With r2SCAN+rVV10, we obtain for the removal of one surface atom as SiCl4(g) on H-terminated Si(110) (one H per top Si atom) with 3.2 HCl per nm² adsorbed (1.25 nm² surface cell) (remark: not checked against measurements; a rebuilt layer, which a real surface needn't reach; an upper bound) a removal energy (at the easiest site found, with any ligands taken from the surface) of 0.30 eV.